Relaxed structures from a DFT study of interstitial Zn at the Ga core of the Frank partial of vacancy type in GaAs (F-43m)

They can include metastable forms and reference structures, such as a clean host or a free molecule. Learned potentials proposed many of the starting structures, and made any amorphous part.

The defect in the dipole's cell (As308Ga308Zn, charge -2), relaxed in r2SCAN:
617
Lattice="21.3215 -21.2769 -1.8854 20.0624 21.2769 1.9412 0 0 16.0337" pbc="T T T"
Ga 26.298 -11.039 0.034
As 26.298 -8.578 0.041
Ga 28.545 -7.599 0.024
As 33.083 -7.475 0.039
Ga 7.86 -6.632 0.038
As 7.907 -4.168 0.032
As 35.275 -3.731 0.043
Ga 10.272 -3.61 -0.039
Ga 3.351 -2.96 0.024
Ga 37.631 -2.844 0.047
As 3.492 -0.476 0.038
As 37.703 -0.345 0.037
As 19.106 -18.336 0.079
Ga 21.494 -17.578 0.086
As 21.586 -15.114 0.067
Ga 23.947 -14.342 0.06
Ga 16.955 -14.086 0.069
As 23.976 -11.875 0.051
As 17.007 -11.623 0.065
Ga 19.354 -10.94 0.062
Ga 12.428 -10.395 0.07
As 19.384 -8.491 0.063
As 12.444 -7.945 0.083
Ga 21.707 -7.748 0.057
Ga 14.812 -7.384 0.056
Ga 35.269 -6.26 0.052
As 21.712 -5.302 0.061
As 28.5 -5.187 0.06
As 14.843 -4.956 0.059
Ga 24.01 -4.523 0.058
Ga 17.186 -4.322 0.069
Ga 30.579 -3.93 0.072
As 24.119 -2.091 0.077
As 17.235 -1.905 0.092
Ga 19.548 -1.171 0.076
Ga 26.413 -1.24 0.053
Ga 12.68 -0.598 0.088
Ga 14.944 2.118 0.213
As 12.589 1.737 0.857
Ga 9.479 7.566 1.805
As 7.369 6.173 1.936
As 14.083 7.652 1.923
As 9.539 10.025 1.878
As 16.303 11.026 1.946
Ga 11.692 11.319 1.922
As 18.633 14.324 1.95
Ga 27.468 -14.301 2.033
As 27.482 -11.795 2.041
Ga 29.69 -10.627 2.018
As 29.767 -8.168 2.039
Ga 25.152 -7.768 2.049
As 8.954 -7.568 2.047
Ga 31.898 -6.806 2.044
As 4.494 -3.846 2.028
Ga 6.88 -3.176 2.046
Ga 34.054 -2.929 2.045
As 7.146 -0.679 2.038
As 34.076 -0.282 2.028
Ga 4.807 0.306 2.024
Ga 38.95 0.459 2.039
Ga 31.916 1.056 2.034
Ga 25.296 1.953 2.038
As 4.972 2.808 2.002
As 32.171 3.529 2.009
Ga 7.385 3.6 2.008
Ga 34.556 4.061 2.011
As 25.298 4.361 2.021
As 18.531 4.525 2.047
Ga 27.643 4.931 2.007
Ga 20.818 5.303 2.027
As 34.659 6.543 2.003
As 27.721 7.364 1.996
As 20.84 7.743 1.993
Ga 30.097 7.878 2
Ga 23.153 8.479 1.992
Ga 16.323 8.582 1.966
As 30.122 10.328 1.993
As 23.183 10.922 1.978
Ga 25.523 11.604 1.982
Ga 18.605 11.866 1.962
As 25.559 14.05 1.972
Ga 20.973 15.103 1.962
As 21.042 17.562 1.952
As 22.679 -18.409 2.092
Ga 17.942 -17.483 2.084
As 25.123 -15.157 2.065
As 18.066 -15.004 2.073
Ga 20.429 -14.275 2.073
As 20.482 -11.811 2.066
As 13.546 -11.327 2.064
Ga 22.821 -11.047 2.057
Ga 15.899 -10.709 2.069
As 22.842 -8.589 2.058
As 15.921 -8.261 2.071
Ga 18.268 -7.618 2.067
Ga 11.303 -6.962 2.056
As 25.139 -5.319 2.059
As 18.29 -5.182 2.073
As 11.319 -4.487 2.059
Ga 20.603 -4.451 2.067
Ga 27.392 -4.382 2.076
As 31.918 -4.304 2.062
Ga 13.726 -4.111 2.063
As 20.673 -2.014 2.071
As 27.64 -1.959 2.107
As 13.694 -1.719 2.069
Ga 22.979 -1.249 2.068
Ga 16.067 -1.071 2.082
As 22.985 1.18 2.052
As 16.247 1.32 2.092
Ga 18.513 2.095 2.064
Ga 13.976 5.255 2.13
As 11.557 4.749 2.513
As 12.739 1.492 3.38
As 10.851 6.878 3.682
Ga 29.559 -1.692 3.767
Ga 12.898 8.269 3.916
As 12.898 10.702 3.931
As 15.148 14.251 3.942
As 17.498 17.602 3.94
Ga 19.867 18.399 3.949
As 19.962 20.876 3.939
Ga 26.287 -11.043 4.045
As 12.444 -7.934 4.038
Ga 28.525 -7.585 4.035
As 33.086 -7.473 4.046
Ga 30.563 -3.858 4.049
As 35.286 -3.73 4.045
Ga 3.348 -2.963 4.024
Ga 26.31 -1.255 4.024
As 3.488 -0.481 3.997
As 37.713 -0.346 4.044
Ga 1.156 0.395 3.988
As 30.534 0.509 3.995
Ga 35.369 0.531 4.021
Ga 15.026 2.118 4.027
As 8.556 2.606 4.04
As 35.622 3.062 4.017
Ga 3.753 3.642 3.987
As 28.731 4.112 4.028
As 21.909 4.455 4.039
Ga 31.116 4.499 4.023
Ga 24.214 5.196 4.038
Ga 17.419 5.345 4.05
As 31.205 6.953 4.008
Ga 33.572 7.493 4.01
As 24.266 7.624 3.998
As 17.43 7.78 3.991
Ga 26.605 8.277 3.98
Ga 19.724 8.585 3.998
As 26.638 10.709 3.98
As 19.742 11.034 3.974
Ga 29.011 11.255 3.991
Ga 15.13 11.77 3.953
Ga 22.067 11.793 3.98
As 22.113 14.248 3.969
Ga 24.465 14.963 3.978
Ga 17.463 15.132 3.952
As 19.11 -18.338 4.09
Ga 21.499 -17.583 4.097
As 21.586 -15.118 4.08
Ga 23.946 -14.348 4.072
Ga 16.945 -14.101 4.074
As 23.969 -11.88 4.063
As 17.001 -11.636 4.07
Ga 19.349 -10.948 4.07
Ga 12.432 -10.384 4.052
As 26.29 -8.581 4.052
As 19.377 -8.498 4.07
Ga 21.701 -7.757 4.064
Ga 14.809 -7.366 4.081
Ga 7.859 -6.643 4.055
Ga 35.277 -6.258 4.055
As 21.701 -5.313 4.07
As 28.515 -5.187 4.061
As 14.831 -4.932 4.092
Ga 23.999 -4.541 4.064
Ga 17.18 -4.321 4.077
As 7.9 -4.182 4.061
Ga 37.64 -2.845 4.057
As 24.048 -2.108 4.097
As 17.229 -1.903 4.067
Ga 19.538 -1.163 4.061
Ga 12.69 -0.791 4.129
Ga 8.233 0.102 4.145
As 26.377 1.134 4.055
As 19.553 1.267 4.095
Ga 21.853 2.02 4.054
As 15.158 4.51 4.094
Ga 10.267 -3.649 4.164
Ga 11.037 3.101 4.243
As 10.338 -1.238 4.806
Ga 28.601 1.814 4.771
Ga 9.56 7.332 5.797
As 9.604 9.882 5.84
As 7.351 6.139 5.902
Ga 11.689 11.308 5.929
Ga 27.503 -14.321 6.049
As 27.494 -11.81 6.039
Ga 29.724 -10.674 5.964
As 29.782 -8.194 6.011
Ga 31.896 -6.787 6.035
As 31.899 -4.268 6.044
As 4.463 -3.857 6.036
Ga 34.076 -2.942 6.048
As 27.725 -1.949 6.027
As 34.134 -0.32 6.031
Ga 4.664 0.328 6.022
Ga 38.965 0.456 6.049
Ga 31.938 0.881 5.996
Ga 25.213 1.921 6.04
As 4.952 2.812 5.992
As 32.154 3.423 6.001
Ga 7.378 3.595 6.015
Ga 34.527 4.035 6.016
As 25.333 4.347 6.025
Ga 27.665 5.059 6.011
Ga 20.801 5.292 6.045
As 34.647 6.521 6.014
As 13.994 7.528 5.952
As 27.706 7.457 6.003
As 20.851 7.734 5.999
Ga 30.099 7.897 6.003
Ga 16.243 8.518 5.989
Ga 23.162 8.479 6.002
As 30.127 10.345 5.999
As 23.184 10.92 5.986
As 16.282 10.983 5.966
Ga 25.527 11.585 5.991
Ga 18.586 11.845 5.975
As 25.56 14.035 5.985
As 18.624 14.309 5.961
Ga 20.964 15.095 5.969
As 21.037 17.557 5.956
As 22.691 -18.407 6.107
Ga 17.941 -17.481 6.089
As 25.141 -15.156 6.075
As 18.063 -15.002 6.081
Ga 20.425 -14.273 6.08
As 20.481 -11.809 6.074
As 13.534 -11.309 6.069
Ga 22.819 -11.044 6.067
Ga 15.896 -10.725 6.073
As 22.842 -8.585 6.067
As 15.92 -8.283 6.073
Ga 25.153 -7.762 6.056
As 8.968 -7.575 6.059
Ga 18.264 -7.625 6.074
Ga 11.352 -7.088 6.07
As 25.15 -5.31 6.062
As 18.279 -5.192 6.079
As 11.403 -4.665 6.078
Ga 20.59 -4.459 6.072
Ga 27.411 -4.38 6.061
Ga 13.736 -4.008 6.098
Ga 6.831 -3.173 6.052
As 20.62 -2.024 6.081
As 13.842 -1.567 6.139
Ga 22.919 -1.255 6.081
Ga 16.189 -1.031 6.09
As 6.912 -0.656 6.075
As 22.933 1.173 6.059
As 16.048 1.37 6.132
Ga 18.378 2.11 6.084
As 18.502 4.536 6.074
Ga 13.884 5.079 6.083
As 12.098 3.442 6.387
Ga 28.608 1.826 7.246
As 10.361 -1.186 7.34
Ga 29.595 -1.704 7.786
As 10.705 6.887 7.856
Ga 12.817 8.221 7.94
As 12.882 10.675 7.938
As 17.508 17.607 7.95
Ga 26.297 -11.044 8.048
Ga 28.547 -7.62 8.027
As 33.077 -7.453 8.045
As 7.906 -4.168 8.049
Ga 10.272 -3.609 7.979
Ga 3.352 -2.96 8.042
Ga 26.333 -1.226 7.956
Ga 8.293 0.213 7.974
Ga 1.161 0.396 8.029
As 30.545 0.508 8.003
Ga 35.374 0.533 8.038
As 26.396 1.154 8.025
As 8.592 2.822 8.032
As 35.622 3.062 8.019
Ga 3.774 3.642 8
As 28.734 4.12 7.996
As 21.917 4.452 8.045
Ga 31.12 4.494 7.984
Ga 24.222 5.189 8.017
As 31.207 6.95 8.001
Ga 33.568 7.504 8.012
As 24.264 7.62 8.012
As 17.443 7.778 7.988
Ga 26.604 8.271 8.025
Ga 19.734 8.582 7.994
As 26.634 10.703 8.005
As 19.745 11.03 7.98
Ga 29.005 11.253 8.004
Ga 15.106 11.771 7.958
Ga 22.068 11.79 7.987
As 22.106 14.243 7.976
As 15.145 14.257 7.951
Ga 24.455 14.955 7.982
Ga 17.461 15.137 7.961
Ga 19.878 18.405 7.961
As 19.993 20.881 7.951
As 19.106 -18.336 8.096
Ga 21.495 -17.578 8.102
As 21.585 -15.115 8.083
Ga 23.947 -14.344 8.076
Ga 16.952 -14.091 8.085
As 23.975 -11.878 8.066
As 17.004 -11.628 8.081
Ga 19.351 -10.944 8.078
Ga 12.427 -10.397 8.085
As 26.295 -8.584 8.054
As 19.379 -8.495 8.078
As 12.443 -7.946 8.099
Ga 21.702 -7.753 8.071
Ga 14.81 -7.386 8.072
Ga 7.86 -6.632 8.056
Ga 35.274 -6.255 8.068
As 21.7 -5.308 8.074
As 28.516 -5.21 8.053
As 14.841 -4.957 8.076
Ga 23.998 -4.538 8.058
Ga 17.184 -4.323 8.087
Ga 30.566 -3.892 8.057
As 35.289 -3.728 8.057
Ga 37.642 -2.845 8.065
As 24.073 -2.103 8.062
As 17.228 -1.906 8.114
Ga 19.538 -1.17 8.102
Ga 12.68 -0.599 8.107
As 3.493 -0.476 8.055
As 37.715 -0.347 8.053
As 19.559 1.261 8.06
Ga 21.856 2.018 8.064
Ga 10.671 4.395 8.127
As 15.105 4.517 8.121
Ga 17.377 5.347 8.084
Ga 14.944 2.115 8.231
As 12.59 1.737 8.876
Ga 9.48 7.567 9.824
As 14.086 7.647 9.937
As 9.54 10.028 9.899
Ga 11.689 11.334 9.931
Ga 29.686 -10.625 10.037
Ga 27.368 -4.433 10.043
As 31.919 -4.285 10.042
As 4.494 -3.846 10.046
As 27.519 -2.002 9.998
As 34.096 -0.284 10.038
Ga 4.807 0.306 10.042
Ga 31.938 1.032 9.996
Ga 25.299 1.941 10.05
As 4.972 2.808 10.019
As 32.166 3.512 10.001
Ga 7.385 3.601 10.025
Ga 34.553 4.053 10.021
As 25.302 4.351 10.037
Ga 27.646 4.921 10.026
Ga 20.818 5.303 10.047
As 7.369 6.175 9.954
As 34.655 6.536 10.018
As 27.721 7.357 10.011
As 20.84 7.742 10.012
Ga 30.096 7.875 10.006
Ga 23.153 8.479 10.012
Ga 16.325 8.581 9.983
As 30.121 10.326 10.004
As 23.183 10.922 9.996
As 16.305 11.026 9.963
Ga 25.522 11.605 9.998
Ga 18.607 11.866 9.98
As 25.559 14.05 9.989
As 18.635 14.324 9.968
Ga 20.974 15.103 9.979
As 21.043 17.562 9.97
As 22.678 -18.409 10.11
Ga 17.943 -17.481 10.1
As 25.122 -15.157 10.082
As 18.066 -15.003 10.09
Ga 20.429 -14.276 10.089
Ga 27.467 -14.3 10.051
As 20.481 -11.812 10.082
As 27.48 -11.794 10.058
As 13.547 -11.323 10.079
Ga 22.819 -11.051 10.073
Ga 15.901 -10.707 10.085
As 22.836 -8.594 10.073
As 15.922 -8.259 10.088
As 29.76 -8.163 10.055
Ga 25.146 -7.782 10.062
As 8.954 -7.57 10.063
Ga 18.27 -7.616 10.084
Ga 11.303 -6.962 10.073
Ga 31.888 -6.804 10.053
As 25.115 -5.336 10.065
As 18.292 -5.181 10.09
As 11.32 -4.487 10.076
Ga 20.606 -4.45 10.084
Ga 13.726 -4.112 10.081
Ga 6.88 -3.176 10.064
Ga 34.069 -2.92 10.054
As 20.685 -2.014 10.089
As 13.696 -1.72 10.09
Ga 22.994 -1.249 10.088
Ga 16.068 -1.072 10.106
As 7.145 -0.679 10.056
Ga 38.951 0.46 10.058
As 22.986 1.178 10.066
As 16.247 1.319 10.112
Ga 18.513 2.095 10.085
As 18.531 4.524 10.066
Ga 13.976 5.251 10.146
As 11.557 4.748 10.53
Zn 29.633 -1.628 11.044
As 12.739 1.492 11.398
As 10.852 6.877 11.699
Ga 12.898 8.269 11.925
As 12.899 10.702 11.935
As 33.087 -7.489 12.045
Ga 30.554 -3.862 12.014
Ga 3.347 -2.963 12.041
As 3.487 -0.48 12.015
Ga 1.155 0.395 12.007
As 30.564 0.544 11.991
Ga 35.367 0.537 12.049
Ga 15.026 2.118 12.046
As 35.621 3.069 12.035
Ga 3.752 3.642 12.005
As 28.74 4.106 12.046
Ga 31.121 4.512 12.018
As 31.207 6.962 12.013
Ga 33.575 7.497 12.023
As 24.269 7.617 12.015
As 17.43 7.78 12.009
Ga 26.606 8.277 11.993
Ga 19.724 8.585 12.016
As 26.638 10.709 11.995
As 19.742 11.034 11.992
Ga 29.012 11.253 12.006
Ga 15.131 11.77 11.968
Ga 22.067 11.794 11.998
As 22.114 14.249 11.987
As 15.149 14.251 11.958
Ga 24.466 14.963 11.995
Ga 17.464 15.132 11.97
As 17.5 17.603 11.961
Ga 19.868 18.4 11.968
As 19.963 20.876 11.957
As 19.108 -18.338 12.108
Ga 21.498 -17.582 12.115
As 21.586 -15.117 12.097
Ga 23.948 -14.345 12.089
Ga 16.958 -14.084 12.092
As 23.971 -11.876 12.08
As 17.009 -11.624 12.087
Ga 26.289 -11.036 12.063
Ga 19.356 -10.94 12.087
Ga 12.434 -10.382 12.069
As 26.295 -8.569 12.069
As 19.384 -8.491 12.087
As 12.446 -7.932 12.055
Ga 21.708 -7.752 12.081
Ga 28.529 -7.554 12.051
Ga 14.811 -7.364 12.098
Ga 7.86 -6.645 12.072
Ga 35.273 -6.263 12.069
As 21.71 -5.307 12.087
As 28.485 -5.141 12.071
As 14.835 -4.93 12.109
Ga 24.008 -4.533 12.082
Ga 17.184 -4.32 12.096
As 7.9 -4.184 12.078
As 35.278 -3.733 12.062
Ga 37.634 -2.845 12.075
As 24.107 -2.102 12.098
As 17.242 -1.902 12.088
Ga 26.397 -1.266 12.106
Ga 19.557 -1.166 12.085
Ga 12.689 -0.791 12.147
As 37.709 -0.345 12.062
As 26.392 1.123 12.062
As 19.559 1.265 12.113
Ga 21.86 2.016 12.074
As 8.555 2.606 12.057
As 15.158 4.51 12.111
As 21.912 4.451 12.057
Ga 24.22 5.186 12.057
Ga 17.419 5.346 12.068
Ga 10.266 -3.649 12.181
Ga 8.232 0.103 12.162
Ga 11.037 3.101 12.26
As 10.337 -1.238 12.823
Ga 28.599 1.811 12.811
Ga 30.528 -1.693 13.356
Ga 9.559 7.333 13.814
As 7.351 6.14 13.92
As 9.6 9.882 13.858
Ga 11.691 11.299 13.932
Ga 29.714 -10.674 13.98
As 29.763 -8.198 14.031
As 34.118 -0.316 14.048
Ga 4.663 0.328 14.039
Ga 31.981 1.014 14.046
As 4.952 2.812 14.009
As 32.179 3.517 14.016
Ga 7.378 3.595 14.032
Ga 34.556 4.071 14.035
As 25.343 4.334 14.042
Ga 27.67 5.065 14.023
As 34.663 6.548 14.031
As 13.992 7.531 13.966
As 27.707 7.462 14.016
As 20.852 7.733 14.015
Ga 30.102 7.897 14.018
Ga 16.241 8.519 14.005
Ga 23.163 8.478 14.017
As 30.129 10.346 14.015
As 23.185 10.918 14.002
As 16.28 10.984 13.982
Ga 25.527 11.584 14.007
Ga 18.585 11.846 13.992
As 25.56 14.034 14.002
As 18.623 14.31 13.979
Ga 20.963 15.096 13.986
As 21.036 17.558 13.975
As 22.69 -18.407 14.124
Ga 17.939 -17.479 14.107
As 25.139 -15.156 14.092
As 18.065 -14.999 14.099
Ga 20.427 -14.272 14.097
Ga 27.501 -14.322 14.066
As 20.483 -11.807 14.092
As 27.49 -11.811 14.057
As 13.539 -11.3 14.087
Ga 22.82 -11.043 14.084
Ga 15.901 -10.718 14.091
As 22.843 -8.584 14.085
As 15.925 -8.277 14.091
Ga 25.153 -7.763 14.077
As 8.97 -7.576 14.076
Ga 18.269 -7.62 14.092
Ga 11.353 -7.087 14.087
Ga 31.899 -6.864 14.05
As 25.143 -5.312 14.086
As 18.288 -5.187 14.097
As 11.404 -4.665 14.095
Ga 20.602 -4.455 14.092
Ga 27.394 -4.37 14.1
As 31.893 -4.374 14.055
Ga 13.737 -4.007 14.115
As 4.463 -3.858 14.052
Ga 6.831 -3.173 14.068
Ga 34.048 -2.97 14.066
As 20.66 -2.022 14.099
As 27.694 -1.957 14.115
Ga 22.977 -1.264 14.104
Ga 16.192 -1.031 14.106
As 6.911 -0.656 14.092
Ga 38.959 0.457 14.069
As 22.946 1.165 14.076
As 16.05 1.371 14.149
Ga 25.23 1.901 14.061
Ga 18.381 2.11 14.1
As 18.503 4.536 14.09
Ga 13.882 5.082 14.099
Ga 20.803 5.29 14.062
As 13.844 -1.566 14.155
As 12.098 3.444 14.403
Ga 28.597 1.842 15.287
As 10.361 -1.186 15.356
Ga 29.943 -1.647 15.727
As 10.706 6.886 15.871
Ga 8.293 0.213 15.99
Ga 1.16 0.396 16.046
As 8.592 2.821 16.048
As 35.619 3.068 16.039
Ga 3.773 3.642 16.017
As 28.738 4.141 16.011
Ga 31.126 4.519 16.022
Ga 24.224 5.187 16.028
As 31.21 6.969 16.026
Ga 33.574 7.515 16.032
As 24.266 7.618 16.026
As 17.442 7.779 16.004
Ga 12.816 8.222 15.956
Ga 26.604 8.273 16.04
Ga 19.733 8.582 16.01
As 12.879 10.676 15.951
As 26.635 10.704 16.022
As 19.744 11.03 15.997
Ga 29.007 11.251 16.021
Ga 15.103 11.771 15.974
Ga 22.068 11.79 16.003
As 22.106 14.243 15.993
As 15.141 14.257 15.967
Ga 24.455 14.954 15.999
Ga 17.458 15.137 15.978
As 17.503 17.608 15.968
Ga 19.874 18.405 15.978
As 19.988 20.881 15.969
Ga 35.359 0.535 16.061
As 30.582 0.628 16.054
As 26.399 1.146 16.063
As 19.563 1.26 16.074
Ga 21.862 2.015 16.078
Ga 10.671 4.395 16.144
As 21.92 4.45 16.059
As 15.103 4.521 16.137
Ga 17.376 5.348 16.099
